Formula; Space group; System; Method; Mean atomic volume [Å^3/atom]
In3Cu5O4; Pm, no. 6; at 4.5 gigapascals; MACE-MPA-0 (machine-learned potential); 15
Ag3Cu3GaSb; R3m, no. 160; -; PET-OMat-S (machine-learned potential); 17
ScVPSb; P6_3mc, no. 186; at 20 gigapascals; DFT-PBE; 16
Nb4AlC3; P6_3/mmc, no. 194; -; revTPSS; 13